Simulation summary

Crystal & System & Theory & Remark & Absolute VBM position (referenced to the vacuum above) [eV] & Conduction band minimum relative to the top vacuum level [eV] \\
\hline
an SnS-type monolayer of SnTe & at +4% biaxial strain, relaxed from a polar start & PBEsol & not checked against measurements & -4.518 & -3.650 \\
parallel-stacked bilayer PtS$_2$ (AbC AbC) & sites lettered from the bottom, anions in capitals & LDA & not checked against measurements & -5.577 & -4.954 \\